With LC-ωPBE-D3(BJ)/SMD//B3LYP-D4, we obtain for the reaction of the silicon oxynitride model cluster Si(OH)3-OSi(NH2)3 with aqueous HF2⁻ to break the Si–O bond (extra explicit waters: 3, etchant: 1 M, mechanism: associative) (remark: this method missed its lab check) a Gibbs energy change ΔG for forming the prereaction complex from the separated reactants at 25 °C of -10.5 kJ/mol, a ΔG of TS1 for Si-F bond formation at 25 °C with respect to the separate reactants of 33.9 kJ/mol, a Gibbs free energy of the intermediate (adduct) relative to the separated reactants at 25 °C of 18.0 kJ/mol, a Gibbs free energy of TS2 (Si–O bond cleavage) relative to the separated reactants at 25 °C of 36.9 kJ/mol and a Gibbs free energy of the product complex relative to the separated reactants at 25 °C of 12.8 kJ/mol.

With ωB97M-V/C-PCM//B3LYP-D4, we obtain for HF-induced Si–H bond rupture in SiH2(OH)-H in aqueous media (extra explicit waters: 3, etchant: 1 M, mechanism: associative) (remark: this method missed its lab check) a Gibbs energy change ΔG for forming the prereaction complex from the separated reactants at 25 °C of 16.5 kJ/mol, a Gibbs free energy of the intermediate (adduct) relative to the separated reactants at 25 °C of 61.6 kJ/mol, a Gibbs free energy of TS2 (Si–H bond cleavage with H transfer) relative to the separated reactants at 25 °C of 68.0 kJ/mol and a Gibbs free energy of the product complex relative to the separated reactants at 25 °C of -86.3 kJ/mol.

Calculations on the aqueous cleavage of the Ge-S bond of Ge(OH)3-SGeH3 (a cluster model of sulfur-passivated germanium) by H3PO4 (extra explicit waters: 3, etchant: 1 M, mechanism: associative) with ωB97M-V/C-PCM//B3LYP-D4 (remark: this method missed its lab check) yield a Gibbs energy change ΔG for forming the prereaction complex from the separated reactants at 25 °C of 24.3 kJ/mol.

With ωB97M-V/C-PCM//B3LYP-D4, we obtain for the aqueous cleavage of the Ge-Ge bond of Ge(OGeH3)(GeH3)2-GeH3 (a cluster model of germanium under its native oxide) by water (associative pathway in pure water, 3 extra explicit H2O) (remark: this method missed its lab check) a Gibbs energy change ΔG for forming the prereaction complex from the separated reactants at 25 °C of 27.0 kJ/mol, a free-energy difference at 25 °C (first intermediate, an adduct, minus separated reactants) of 142.3 kJ/mol, a ΔG(TS2, Ge–Ge cleavage) vs. separated reactants at 25 °C of 152.8 kJ/mol, a ΔG(separated reactants → Int2) at 25 °C, with the bond cleaved and a new substituent on the central atom of 150.7 kJ/mol and a Gibbs free energy of the product complex relative to the separated reactants at 25 °C of 23.5 kJ/mol.

Calculations on cleavage of the Ti–O bond of TiF3–OSi(OH)3, a molecular model of titanium silicate, by HF together with H3O⁺ in water (via initial addition of the incoming ligand to the metal, 1 M etchant as a preformed complex, 3 added explicit waters) with LC-ωPBE-D3(BJ)/SMD//B3LYP-D4 (remark: this method missed its lab check; includes the metal's uptake of water; the metal may hold too few waters; forms with a further bridge, which can be much lower, were left out) yield a Gibbs energy change ΔG for forming the prereaction complex from the separated reactants at 25 °C of -1.7 kJ/mol, a G(TS1) − G(separated reactants) for Ti–F bond formation with H transfer at 25 °C of 16.6 kJ/mol, a G(first intermediate) − G(separated reactants) at 25 °C (intermediate with the bond intact and a new non-water group on the metal) of -18.2 kJ/mol, a Gibbs free energy of the second transition state (H transfer) relative to the separated reactants at 25 °C of -15.4 kJ/mol, a relative Gibbs energy ΔG of INT2 (bond uncleaved, incoming non-water group bound to the metal, 25 °C, separated reactants as zero) of -24.3 kJ/mol and a TS3 free energy vs. free reactants (Ti-O bond rupture, 25 °C) of 8.3 kJ/mol.

With ωB97M-V/C-PCM//B3LYP-D4, we obtain for water attack on cluster-modeled SiGe (SiH(GeH3)2-OH) with Si-O bond rupture in aqueous solution (associative pathway in pure water, 3 extra explicit H2O) (remark: this method missed its lab check) a Gibbs energy change ΔG for forming the prereaction complex from the separated reactants at 25 °C of 20.5 kJ/mol, a Gibbs free energy of the intermediate (adduct) relative to the separated reactants at 25 °C of 97.3 kJ/mol and a Gibbs free energy of the product complex relative to the separated reactants at 25 °C of 19.3 kJ/mol.

With LC-ωPBE-D3(BJ)/SMD//B3LYP-D4, we obtain for Sn silicate Sn-O scission by HF2⁻ (SnF3-OSi(OH)3 cluster, aqueous phase) (3 additional explicit water molecules, 1 M etchant, pathway in which the metal first binds the incoming group) (remark: this method missed its lab check; includes the metal's uptake of water; the metal may hold too few waters; forms with a further bridge, which can be much lower, were left out) a Gibbs energy change ΔG for forming the prereaction complex from the separated reactants at 25 °C of -132.8 kJ/mol, a ΔG of TS1 for Sn-F bond formation at 25 °C with respect to the separate reactants of -74.4 kJ/mol, a G(first intermediate) − G(separated reactants) at 25 °C (intermediate with the bond intact and a new non-water group on the metal) of -143.9 kJ/mol, a G(TS2) − G(separated reactants) for the Sn–F bond-forming and H-transfer step at 25 °C of -91.5 kJ/mol, a relative Gibbs energy ΔG of INT2 (bond uncleaved, incoming non-water group bound to the metal, 25 °C, separated reactants as zero) of -151.4 kJ/mol and a Gibbs free energy change at 25 °C from the separated reactants to the third transition state (2 H transfers) of -152.3 kJ/mol.

With ωB97M-V/SMD//B3LYP-D4, we obtain for the aqueous cleavage of the Si-H bond of SiH2(CH3)-H (a cluster model of hydrogen-rich SiC or SiCO) by OH⁻ (3 further explicit waters, etchant at 1 mol/L, associative path) (remark: this method missed its lab check) a Gibbs energy change ΔG for forming the prereaction complex from the separated reactants at 25 °C of 27.3 kJ/mol, a ΔG of TS1 for Si-O bond formation at 25 °C with respect to the separate reactants of 56.2 kJ/mol, a free-energy difference at 25 °C (first intermediate, an adduct, minus separated reactants) of 49.7 kJ/mol, a Gibbs free energy of TS2 (Si–H bond cleavage) relative to the separated reactants at 25 °C of 63.6 kJ/mol, a ΔG(separated reactants → Int2) at 25 °C, with the bond cleaved and a new substituent on the central atom of 39.4 kJ/mol and a ΔG(separated reactants → H-transfer TS3) at 25 °C of 39.4 kJ/mol.

Calculations on the wet-etch step in which HCl in water breaks the Cd-Se bond of the CdSe cluster model Cd(OH)(H2O)2-SeH (via initial addition of the incoming ligand to the metal, 1 M etchant as a preformed complex, 3 added explicit waters) with ωB97M-V/C-PCM//B3LYP-D4 (remark: this method missed its lab check; includes the metal's uptake of water; the metal may hold too few waters) yield a Gibbs energy change ΔG for forming the prereaction complex from the separated reactants at 25 °C of -92.7 kJ/mol, a free energy of TS1 (forming Cd-Cl, breaking Cd-O) relative to isolated reactants at 25 °C of -82.9 kJ/mol, an intermediate free energy referenced to the free reactants (bond not yet broken, entering group other than water bonded to the metal, 25 °C) of -101.5 kJ/mol, a Gibbs free energy of TS2 (Cd–Se bond cleavage) relative to the separated reactants at 25 °C of -53.1 kJ/mol and a Gibbs free energy of the product complex relative to the separated reactants at 25 °C of -62.8 kJ/mol.

With ωB97M-V/SMD//B3LYP-D4, we obtain for the Ge–Si bond oxidation reaction between GeH(OH)2-SiH3 (cluster representation of SiGe) and the aqueous H2O2/HCl system (+3 explicit H2O, [preassociated etchant] = 1 M, stepwise oxidation) (remark: this method missed its lab check) a Gibbs energy change ΔG for forming the prereaction complex from the separated reactants at 25 °C of 10.3 kJ/mol, a free energy of INT1 (bond still intact) relative to isolated reactants at 25 °C of 46.8 kJ/mol, a Gibbs energy of the second reaction intermediate referenced to the infinitely separated reactants (after bond scission, with no group in its place, 25 °C) of 29.5 kJ/mol, a Gibbs free energy change at 25 °C from the separated reactants to the third transition state (3 H transfers) of 42.2 kJ/mol, a relative Gibbs energy of intermediate 3 (separated reactants = 0), bond broken and nothing in its place, 25 °C of -9.0 kJ/mol and a Gibbs energy of the fourth transition state relative to the separated reactants (Ge-O forms, O-O breaks and 2 H transfers, 25 °C) of 49.9 kJ/mol.

With r2SCAN-D4/SMD//B3LYP-D4, we obtain for Si–Si bond cleavage in the silicon cluster model SiHF2-SiH3 by HF2⁻ in the presence of NH4⁺ in aqueous solution (3 additional explicit water molecules, 1 M preassociated etchant, associative pathway) (remark: this method missed its lab check) a Gibbs energy change ΔG for forming the prereaction complex from the separated reactants at 25 °C of 22.2 kJ/mol, a ΔG of TS1 for Si-F bond formation at 25 °C with respect to the separate reactants of 26.5 kJ/mol, a free-energy difference at 25 °C (first intermediate, an adduct, minus separated reactants) of -4.7 kJ/mol, a G(TS2) − G(separated reactants) for the Si–F bond-forming and H-transfer step at 25 °C of 29.6 kJ/mol, a ΔG of the second intermediate vs. separated reactants (adduct, 25 °C) of 22.1 kJ/mol and a free energy of the third TS referenced to infinitely separated reactants (Si–Si breaks) at 25 °C of 57.1 kJ/mol.